Compound & Space group & System & Method & Remark & E_m in the (001) plane [eV] & E_m (3D) [eV] & Formation energy of the highest transition state for V migration, referenced to bulk V [eV] \\
\hline
WC & P-6m2 & V migration by the interstitial mechanism & DFT (r2SCAN) & not checked against measurements & 2.35 & 3.03 & 10.82 \\